{"formula": "monoclinic ZrO2", "case": "C incorporated on the O sublattice, charge +1, spin 1/2, on the O site with 3 Zr at a mean 2.09 Å, about C1 symmetry, nucleus: Zr with 7 O at 2.04 to 2.31 Å, 3.22 Å from the atom with the most spin", "xc": "r2SCAN on HSE06 geometries", "remark": "this charge is never the stable one; the isotropic part lacks core polarization; in a test radical the isotropic part was over 25% off the all-electron value", "b(⁹¹Zr) (axial hf coupling, A∥ = a + 2b) [MHz]": -1.60}